First-principles data

## amorphous InGaZnO4 of low density (4.75 g/cm³), In atom (neighbours O at 2.05, 2.10, 2.13, 2.13 and 2.25 Å; nearest metal Ga at 2.86 Å; 2.65 Å from the defect) at interstitial H (charge +1; as a hydroxyl; nearest metals In at 2.5 Å, In at 2.6 Å, In at 2.7 Å, Zn at 2.9 Å and Ga at 3.2 Å)
LAK on r2SCAN geometries results
remark: such values missed their lab check, which had only other elements; a learned potential made the glass
quadrupole coupling C_Q of ¹¹⁵In: 307 MHz
field-gradient asymmetry η: 0.38